Si₂N₂O, Si knock-on, sinoite, axes c < b < a, struck atom with 3 N and 1 O bonds, 200-atom supercell at 0 K, kick tilted about 3° from [1̄00], 15° from aiming at a bonded neighbour, straight-line impact parameter 0.2 Å relative to the Si atom 3.1 Å ahead | r²SCAN molecular dynamics (remark: not checked against measurements) | stored energy E_stored of the relaxed displacement damage from a primary knock-on atom of 27.1 eV 8.58 eV | stored energy E_stored of the relaxed displacement damage from a primary knock-on atom of 29.7 eV 7.48 eV
InGaAs2, recoiling As atom, CuAu-ordered zinc blende structure, bonded to 2 Ga and 2 In, 144-atom cell at 0 K, kicked along [1 -0.03 0.14], 47° from pointing at a bonded neighbour, on a line that passes 1.8 Å from the Ga atom 4.5 Å ahead | r²SCAN molecular dynamics (remark: not checked against measurements) | stored energy E_stored of the relaxed displacement damage from a primary knock-on atom of 11.9 eV 5.54 eV